{"formula": "InGaZnO4 in the amorphous state", "case": "O atom (bonded to 3 In; 3.17 Å from the defect) at an O vacancy holding two H (charge +2; as one H on metal and a hydroxyl; the missing O was bonded to 2 In and 1 Ga; nearest metals Ga at 1.8 Å, In at 2.1 Å, In at 3.0 Å, Ga at 3.7 Å and Ga at 3.7 Å)", "xc": "r²SCAN", "remark": "not checked against measurements; a learned potential made the glass; without the cell's charged background, about 0.2 eV higher per unit of positive charge; with the core hole its sign may differ", "initial-state O 1s core-level binding energy shift relative to the O average in the defect-free film [eV]": -0.47, "initial-state O 1s core-level shift (CLS) from the same atom's binding energy in the pristine structure [eV]": 0.05}